RhAl3 in P42/mnm, Ir substituting for Rh, 1 in 8 / LDA / density of states N(E) averaged over approximately E<sub>F</sub> ± 0.4 eV 0.222 states/eV per atom
tetragonal CuRh<sub>2</sub>Si in P4/mmm, tetragonal, In-on-Si substitution, site fraction 1/8 / PBEsol / density of states N(E) averaged over approximately E<sub>F</sub> ± 0.4 eV 0.567 states/eV per atom
trigonal Co<sub>2</sub>La<sub>9</sub>Sn<sub>3</sub> in P-3m1, trigonal, neutral La-site vacancy (13-fold site), 28-atom supercell / vdW-DF3-opt1 / density of states N(E) averaged over approximately E<sub>F</sub> ± 0.4 eV 0.843 states/eV per atom
PtS<sub>2</sub>Se<sub>4</sub>Ta<sub>2</sub>, P-on-Se substitution (3-fold site) in a sheet, doped with 8.33% phosphorus / SOGGA / density of states N(E) averaged over approximately E<sub>F</sub> ± 0.4 eV 0.236 states/eV per atom
triclinic B<sub>3</sub>Hf<sub>5</sub>N<sub>2</sub>Zr in P1, triclinic / MS-B86bl / density of states N(E) averaged over approximately E<sub>F</sub> ± 0.4 eV 0.369 states/eV per atom
rhombohedral AuBi<sub>2</sub>Pd<sub>3</sub>Sb<sub>6</sub> in R-3, rhombohedral / HSE06 / density of states N(E) averaged over approximately E<sub>F</sub> ± 0.4 eV 0.325 states/eV per atom
cubic IrMgRuSn in F-43m, cubic, Sb-on-Sn substitution, doped with 12.5% antimony / LDA / density of states N(E) averaged over approximately E<sub>F</sub> ± 0.4 eV 0.415 states/eV per atom
V2GaC in P63/mmc, Mg substituting for V, 1 in 16 / r²SCAN+rVV10 / density of states N(E) averaged over approximately E<sub>F</sub> ± 0.4 eV 0.528 states/eV per atom